First-principles data

methylated amorphous SiO2 (a model of SiOCH), with 2.8 Si-CH3 and 1.4 OH per nm², reaction [C4H12NSi]* + RuCpEt(CO)2 → [C4H12NSi]Ru(C5H5)Et(CO)* + CO (RuCpEt(CO)2 = dicarbonyl(cyclopentadienyl)(ethyl)ruthenium) at a full inhibitor layer of bis(dimethylamino)dimethylsilane (bound by SiMe2(NMe2)2 + H* → SiC4H12N* + C2H7N; 0.7 per nm²), 1.45 nm² cell, gas at 10 Pa by transition-state theory on HSE06-D3(BJ)//r2SCAN+rVV10 (remark: not checked against measurements; from a constrained structure, not a true saddle; one patch of a glass that a learned potential made; the slab may have a lower form; with estimated vibrations) -> log10 of the rate constant of the reaction from the adsorbed state in s⁻¹ (250 °C) -12.8
amorphous Si3N4 with 4.3 NH2 and 4.3 NH per 100 Å² of surface, reaction NH2* + butanal → N=C4H8* + H2O, in-plane cell area 1.16 nm², pressure of the gas 10 Pa by transition-state theory on optB88-vdW//r2SCAN+rVV10 (remark: r2SCAN+rVV10 missed its lab check on sticking probabilities; its edge-sharing tetrahedra may be unusually reactive; one patch of a glass that a learned potential made; the slab has a lower form; with estimated vibrations) -> log10 of the rate constant of the reaction from the adsorbed state in s⁻¹ (250 °C) -3.6